DFT results

TaTiBa2O6 (Fm-3m) was studied in MN12-L (remark: doubtful), where its density of states within about 0.4 eV of the Fermi level equals 0.226 states/eV per atom.
Within GAM, the (100) surface of LaCoIrGe2 (I-4m2) (6.1 Å film) (remark: doubtful: it includes the strain energy of another functional's geometry) is found to have a surface energy of 1.27 J/m².
A (110)-oriented slab of PtNb8 (thickness of about 14 Å, with substitution of the outermost Nb by Mo) was studied in PBEsol, where its mean distance to the nearest neighbour equals 2.685 Å, its height between the outermost atoms equals 11.29 Å and its distance from a replaced site to the nearest atom of the rest of the film equals 2.591 Å.
the (100) NiRuHfSi2 surface (I-4m2) (5.7 Å thin film) was studied in r2SCAN+rVV10 (remark: doubtful: it includes the strain energy of another functional's geometry), where its surface energy equals 2.72 J/m².
Zinc incorporated on the tin sublattice (ZnSn) in SnIrNb6 (Pm-3) (1-in-4 replacement) was studied in vdW-DF3-opt2, where its density of states within about 0.4 eV of the Fermi level equals 1.035 states/eV per atom.
Within MS-B86bl, molybdenum incorporated on the aluminum sublattice (MoAl) in cubic aluminum nitride (F-43m) (1-in-16 replacement) is found to have a calculated widest gap near the Fermi level of 2.184 eV and a calculated gap between filled and empty levels of 0.000 eV. Measurements on undoped AlN (zincblende, F-43m) find a band gap of 5.34 eV.
Within HISS, Mn3Si (trimanganese silicide) (Pmmn) is found to have a magnetic moment of 1.76 μB per atom.
Within r2SCAN+rVV10, NiRu3Sc2 (R-3m) is found to have a density of states within about 0.4 eV of the Fermi level of 0.760 states/eV per atom.
Within SOGGA, the (100) CoPrGe3 surface (I4mm) (4.2 Å thin film) (remark: doubtful: it includes the strain energy of another functional's geometry) is found to have a surface energy of 1.36 J/m².
Ru3IrO8 (Immm) was studied in r²SCAN, where its transverse speed of sound in a polycrystal equals 3.614 km/s and its elastic Debye temperature equals 552.3 K.
A neutral magnesium antisite on the aluminum site (MgAl) in AlRh2Mg (P4/mmm) (vs. pure elements, 32 atoms/cell) was studied in PET-OMAD-S (machine-learned potential), where its formation energy equals 1.63 eV.
WSiC2 (R3m) was studied in PET-OMat-S (machine-learned potential), where its volume equals 11.7 Å³ per atom.